We ran r2SCAN on r2SCAN+rVV10 geometries on an O atom (bonded to Mo; accepting an H bond from N; one of 2 alike) of intact adsorbed MoO2Cl2 on aminated monoclinic HfO2(001), with 3.8 bridging NH2 and 3.8 bridging OH per nm² (coverage 0.95 per nm²) (remark: the surface is metastable, as it has a lower form) and found that its atoms-in-molecules (AIM) charge on O in the ground state is -0.84 e, its net Bader charge of the core-ionized oxygen atom, core-hole charge included is -0.57 e, its number of electrons gained by the adsorbate on core-hole formation from Bader analysis, which overestimates the charge transfer is 0.26 and its range of initial-state O 1s core-level shifts among like atoms (max − min) is 0.14 eV.